DFT results

When gaseous AsH2(iPr) (name: isopropylarsine) is calculated with B2GP-PLYP-D3(BJ)//ωB97X-D3(BJ), the vertical ionization energy is 9.19 eV and the first adiabatic ionization energy is 8.59 eV.
When gaseous WF3Cl2 (name: dichlorotrifluorotungsten) is calculated with B2GP-PLYP-D3(BJ)//ωB97X-D3(BJ) (remark: not checked against measurements), the vertical ionization energy is 9.01 eV, the first adiabatic ionization energy is 8.64 eV, the VEA is 2.18 eV, the adiabatic electron affinity is 2.89 eV and the anion VDE is 3.37 eV.
When gaseous SnCl4(NCMe) (name: (acetonitrile)tetrachlorotin) is calculated with B2GP-PLYP-D3(BJ)//ωB97X-D3(BJ) (remark: not checked against measurements), the vertical ionization energy is 10.95 eV, the first adiabatic ionization energy is 9.75 eV, the VEA is 0.83 eV, the adiabatic electron affinity (anion is a weakly bound complex of fragments) is 2.60 eV and the vertical electron detachment energy of the weakly bound anionic fragment complex is 4.12 eV.
When gaseous Ru(CO)2(PMe3) (name: dicarbonyl(trimethylphosphine)ruthenium) is calculated with ωB97M-V//ωB97X-D3(BJ) (remark: not checked against measurements), the vertical ionization energy is 6.33 eV, the first adiabatic ionization energy is 6.08 eV, the VEA is 0.61 eV, the adiabatic electron affinity is 0.89 eV and the anion VDE is 1.22 eV.